Computed values

crystal & case & functional & remark & result \\
\hline
reaction Ru(CH3C(O)CHC(CH2)O)(acac)(CO)2* → Ru(acac)(CO)2* + CH3C(O)CHC(CH2)O* on Ru(0001) precovered with 15.7 Si per nm² & 1.59 nm² cell, acac: acetylacetonate & rev-vdW-DF2 & this method puts whole depositions too far uphill; an adsorbed state may be short-lived; the search may have missed a lower arrangement of the layer & Δ$_r$E for separately adsorbed species -1.95 eV \\
clean Mo(110) surface & reaction GaCl3 → GaCl2* + Cl* at a full inhibitor layer of aniline (bound by aniline → C6H6N* + ½ H2; 2.6 per nm²), less one molecule per cell,, simulation cell cross-section 1.54 nm² & r2SCAN+rVV10 & not checked against measurements; other bonds change too & reaction energy from the separated reactants to the adsorbed products -4.33 eV \\
the reaction RhHCl2* + H* → RhCl2* + H2* on Rh(111) & - & r2SCAN+rVV10//rev-vdW-DF2 & this method puts whole depositions too far uphill; the slab's lower magnetic state isn't used & Δ$_r$E for separately adsorbed species 0.44 eV \\
clean Cu(111) surface & reaction Ta(NMe2)5 → Ta(NMe2)4* + NMe2* (Ta(NMe2)5 = pentakis(dimethylamido)tantalum) at a full inhibitor layer of acetylacetone (enol) (bound by Hacac → C5H7O2* + ½ H2; 2.7 per nm²), less one molecule per cell,, simulation cell cross-section 1.48 nm² & rev-vdW-DF2//r2SCAN+rVV10 & not checked against measurements; the inhibitors move aside, over an unknown barrier & reaction energy from the separated reactants to the adsorbed products 0.94 eV \\
H elimination from adsorbed cyclo[C(CH$_2$CH$_3$)CH$_2$CH$_2$CH$_2$CH] to adsorbed cyclo[C(CH$_2$CH$_3$)CH$_2$CH$_2$CHCH] plus adsorbed H on the Si-terminated CoSi$_2$(111) surface & - & rev-vdW-DF2 & not checked against measurements & Δ$_r$E for separately adsorbed species -0.08 eV \\
conversion of surface-bound cyclo[CH(O)CHCH$_2$CH$_2$CHCH] to cyclo[CH(O)CHCH$_2$CHCHCH] by O adatoms, with OH* as co-product, on Ir(111) & - & optB88-vdW//rev-vdW-DF2 & not checked against measurements & Δ$_r$E for separately adsorbed species -0.39 eV \\
methylated a-SiO$_2$ (SiOCH model) with 2.8 Si-CH$_3$ and 1.4 OH per nm² & reaction O-H* + Hf(NMe2)4 → O-Hf(NMe2)3* + HNMe2 (Hf(NMe2)4 = tetrakis(dimethylamido)hafnium), simulation cell cross-section 1.45 nm² & r2SCAN+rVV10 & not checked against measurements; one patch of a glass that a learned potential made; the slab may have a lower form & reaction energy from the separated reactants to the adsorbed products -2.40 eV; reaction energy between isolated reactants and isolated products -1.59 eV; product desorption energy 0.82 eV \\
SiBrCH$_3$* → CH$_3$* + SiBr* on Si-terminated C54-TiSi$_2$(111) & - & RPBE//rev-vdW-DF2 & not checked against measurements & Δ$_r$E for separately adsorbed species 0.51 eV \\
reaction H2* → 2 H* on Si-terminated tetragonal MoSi2(112) precovered with 12.1 Si per nm² & cell cross-section 1.24 nm^2 & optB88-vdW//rev-vdW-DF2 & not checked against measurements; the surface itself rearranges; the layer rearranges into a lower form than its reference & Δ$_r$E for separately adsorbed species -1.13 eV \\
Si(100)-(2×1):Cl with one Cl on each dimer atom & etch step (*Ge)SiCl3 → *GeCl + SiCl2(g) (SiCl2 leaving; once the site has reacted with 2 Cl2; Ge in place of two of the site's Si neighbours), 1.18 nm^2 surface supercell & r2SCAN+rVV10 & not checked against measurements; includes the strain of a crowded layer & reaction energy to the adsorbed products, before desorption 1.05 eV \\
NH$_2$/NH-terminated β-Si$_3$N$_4$(0001) (6.0 and 6.0 nm⁻², respectively) & etch step (*N)2SiF2 + H2(g) → (*N)SiHF2 + *NH (H2 breaking the Si-N back bond; once the site has reacted with 1 HF; the site also has a dative bond to *NH2), 1.50 nm^2 surface supercell & RPBE//r2SCAN+rVV10 & not checked against measurements; other bonds change too & ΔE from the separated reactants to the product -0.06 eV; product energy relative to the isolated reactants, at the most favourable site found -0.10 eV \\
amorphous HfO2 with 6.7 OH per nm² & reaction O-H* + HfI4 → O-HfI3* + HI at a full inhibitor layer of trimethoxy(propyl)silane (bound by Si(nPr)(OMe)3 + H* → SiC5H13O2* + CH4O; 2.5 per nm²), less one molecule per cell,, 1.19 nm² cell & ωB97M-V//r2SCAN+rVV10 & not checked against measurements; one patch of a glass that a learned potential made & reaction energy between isolated reactants and isolated products -1.23 eV \\